DFT results

HSE run on rhombohedral LISe (space group R-3m) finished: computed E_gap = 1.6 eV [measured: LiInSe2 (Pna21): band gap 2.86 eV]
r2SCAN+U run on KSrTiOsO6 (space group Fddd) finished: max. atomic moment = 1.16 μ_B, spontaneous magnetization = 0.00 T, energy advantage of parallel spin alignment over the best alternative arrangement = -195 meV per magnetic atom
r²SCAN run on tetragonal Gd2PbGe2 (space group P4/mbm) finished: theoretical density = 9.06 g cm⁻³, energy relative to competing phases = -1 meV/atom, cohesive energy (E_coh) = 4.46 eV atom⁻¹, Fermi-level density of states = 0.33 per eV per atom
r²SCAN run on K3Au(CN)2 (space group P-3m1) finished: formation energy = -0.3 eV atom⁻¹